Simulation summary

* BiSbTe3, Pb substituting for Sb in a sheet, 1 in 4: DFT-PBEsol work function φ 5.1 eV